First-principles data

## FeAs2 (space group I4/mcm)
PBEsol+DMFT results
largest lasting moment of a d shell in the paramagnet: 0.308 μB
largest instantaneous moment of a d shell: 1.769 μB
mass enhancement of the quasiparticles: 1.361